Simulation summary

[r2SCAN] initially adsorbate-free Al(111) slab with F added at an areal density of 7.3 nm⁻², recoil ejection of AlF from the surface, kick along the outward normal to the group AlF as a whole with ligands that it shared with its neighbours, which has 7 Al-Al and 1 F-Al bonds to the surface and whose Al lies 4.69 Å below the highest atom, 0.83 nm² cell at 0 K: mean Al-Al anchoring bond length, pre-kick = 2.82 Å, pre-recoil F–Al bond distance between the kicked species and the surface = 1.78 Å, Al-F bond distance internal to the group, pre-kick = 1.86 Å, Q_Bader(group) before recoil = -0.43 e, initial Bader charge of the Al recoil atom = 0.52 e, average QTAIM charge of the Al atoms directly bonded to it before the impulse = 0.16 e